formula; symmetry; theory; index of refraction at 589 nm for light polarized perpendicular to the c-axis; RI at 589 nm (along c)
tetragonal SrS3; P-42_1m, No. 113; r²SCAN shifted to the HSE06 gap; 2.61; 2.41